DFT results

At the PBEsol level, a (11-20) slab of InGa3AlP5 (indium gallium aluminum phosphide) (space group R3m, no. 160) (thickness t = 5.9 Å) shows an EA of 5.03 eV.